First-principles data

1. PdPt<sub>2</sub>Co in P4/mmm, (1 1 0) facet, film thickness 3.8 Å: HSE06 computed band gap 0.00 eV
2. CdSnSCl2 in Cmcm, orthorhombic: HSE06 computed band gap 3.28 eV [lab value: CdSnSCl2 (orthorhombic): band gap = 2.87 eV]
3. Ga2Se5 in I4/m: LDA computed band gap 1.56 eV
4. TiPd4Al3 in R-3m, (11-20) surface, 4.3 Å film: HSE06 computed band gap 0.00 eV